First-principles data

1. cubic MgZrPtAg (space group F-43m), (110) surface plane, 7.0 Å thick: r²SCAN+SOC DOS near E_F (about ±0.2 eV) 0.658 states/eV per atom
2. tetragonal CaAl2Se4 (space group I422), (100) surface plane, 7.4 Å thick: PBEsol theoretical electronic band gap 2.96 eV
3. rhombohedral Hf3SSe2Te3 (space group R3): r²SCAN+D3(BJ) volume 27.5 Å^3/atom
4. tetragonal Hf4Pt4AlInSb2 (space group I-4): PBE0 theoretical electronic band gap 1.89 eV
5. SrNi2Sb2 (space group P4/nmm): LDA (remark: doubtful: it includes the strain energy of another functional's geometry) formation enthalpy -0.51 eV atom⁻¹
6. rhombohedral Ag2PbMnCl6 (space group R-3): PET-OMat-S (machine-learned potential) compression modulus 31 GPa
7. orthorhombic Ga7NiSb8 (space group Fmm2), closely spaced dopants: r²SCAN+rVV10 (remark: doubtful) E_int of the pair (< 0 for attraction) 0.015 eV
8. monoclinic GaAl3As2Sb2 (space group Cm): r2SCAN isotropic aggregate V_S 2.967 km/s, Debye temperature (elastic) 331.1 K
9. orthorhombic CaZn2Al2 (space group Cmme): LDA DOS near E_F (about ±0.4 eV) 0.346 states/eV per atom
10. tetragonal Ti2MoMn3 (space group P4/mmm), (110) surface plane, 4.2 Å thick: r2SCAN (remark: doubtful) theoretical electronic band gap 0.00 eV
11. SrMg2Ir2, (100)-oriented slab, around 11 Å in thickness, indices relative to the ordered structure's axes, outermost Ir exchanged for Co: PBEsol net magnetic moment μ 0.22 Bohr magnetons per atom
12. cubic WCr3 (space group Fm-3m), (110) surface plane, 8.2 Å thick: PET-OMat-S (machine-learned potential) γ_surf 3.17 J/m²
13. Sc5In2Al (space group I4/mmm), (100) surface, 4.5 Å film: HSE06 DOS near E_F (about ±0.2 eV) 0.545 states/eV per atom
14. In2HfO5, (001)-oriented slab, with a thickness of about 11 Å, orientation given in the ordered crystal's own axes: PBEsol theoretical electronic band gap 2.04 eV
15. monoclinic Zr5NbC5 (space group C2/m): PBEsol volume 13.5 Å^3/atom
16. CrNiP (space group Pnma), (010) surface, 7.0 Å film: r2SCAN (remark: not the ground state) DOS near E_F (about ±0.2 eV) 0.410 states/eV per atom, spin polarization near E_F 42.23 %, highest spin moment of any atom 3.392 μ_B
17. orthorhombic Ti5Cu (space group Cmmm): r2SCAN volume 16.2 Å^3/atom
18. trigonal CdBiSb (space group P3m1): HSE06 DOS near E_F (about ±0.2 eV) 0.404 states/eV per atom
19. hexagonal BaSi4O9 (space group P-6c2), Cd_Si center (6-fold site), 1 in every 8 substituted: HSE06 theoretical width of the largest electronic gap close to E_F 4.999 eV, theoretical HOMO-LUMO gap 0.966 eV, net spin magnetic moment per cell 2 μ_B, highest spin moment of any atom 0.256 μ_B
20. monoclinic La4BiAsSe2 (space group P2/m), V_Se (q = 0) center (site 1 of 2), 32-atom supercell, referenced to the pure elements: PBEsol formation enthalpy 4.62 eV
21. monoclinic Cs2Sr4BiSbO10 (space group C2/m): r2SCAN formation enthalpy -2.29 eV atom⁻¹
22. AgCu4Al3 (space group Pmma), neutral Al-on-Ag antisite, 32-atom cell, from the pure elements: r2SCAN formation enthalpy -0.44 eV
23. cubic VCrIrSi (space group F-43m), (110) surface plane, 4.1 Å thick: v2-sregTM (remark: doubtful) net magnetic moment μ 0.43 Bohr magnetons per atom
24. Ag7Cu2 (space group R-3): PBEsol formation enthalpy 0.07 eV atom⁻¹
25. monoclinic HfZr2NbS8 (space group C2/m), isolated sheet, 1L nanosheet: LDA DOS near E_F (about ±0.2 eV) 0.311 states/eV per atom
26. Heusler FeCo2Ge (space group Fm-3m), Ti_Fe center, 1 in every 8 substituted: r2SCAN cell length a 5.718 Å, ⟨d_NN⟩ (dopant site, 8-fold coordination) 2.510 Å, change in average atomic volume 0.748 %
27. monoclinic Ti3Nb2Ru5 (space group P2/m): r2SCAN formation enthalpy -0.61 eV atom⁻¹
28. tetragonal Hf5Co4Pd (space group P4/mmm), (110) surface plane, 8.8 Å thick: PET-OMat-S (machine-learned potential) γ_surf 1.40 J/m²
29. rhombohedral MgLaPd2 (space group R-3m), (11-20) surface plane, 9.0 Å thick: TM DOS near E_F (about ±0.2 eV) 0.618 states/eV per atom
30. rhombohedral SrCaNCl (space group R3m), (11-20) surface plane, 7.5 Å thick: PBEsol theoretical electronic band gap 1.10 eV
31. NbVO5 (space group P21/m), (010) surface, 7.4 Å film: HISS valence band maximum below the vacuum level 8.67 eV
32. rhombohedral Mg2YPd4Al (space group R-3m), (10-10) surface plane, 6.5 Å thick: HSE06 work function Φ 3.52 eV